Calculations on La1 Mg2 Pt2 [I4/mmm] with HSE yield a density of states within about 0.2 eV of the Fermi level of 0.378 states/eV per atom. With r²SCAN, we obtain for Cu7 In1 [Fm-3m] (on the lattice of Pt7In) a density of states within about 0.2 eV of the Fermi level of 0.247 states/eV per atom.